[G0W0@r2SCAN] Au2SiS4 [No. 12], start: r²SCAN: lowest direct QP gap from one-shot GW starting from r2SCAN = 1.75 eV, difference between the direct and fundamental band gaps (G0W0 from r2SCAN) = 0.02 eV
[r2SCAN linear response] CrTh2N3 [No. 71]: θ_CW (linear response) = -1017 K